Calculated properties

perovskite potassium tantalate
functional: r2SCAN+rVV10
net spin moment: 0.00 Bohr magnetons per atom

LaCuSbO [P4/nmm, No. 129], (103) facet
functional: r2SCAN meta-GGA
specific surface energy: 0.72 J/m2